Calculated properties

According to HSE12, InAu2 (No. 63) has a volume of 19.5 Å³/atom.

At the N12 level, V5Mo (P2/m) shows a volume of 13.4 Å³/atom.

According to PBEsol, SnGe5Se5Te (No. 156) (pressure: 1 GPa) has a volume of 22.9 Å³/atom.

At the HSE06 level, CdPb6Se7 (No. 139) (under biaxial strain of -1% in the (110) plane) shows a volume of 28.2 Å³/atom.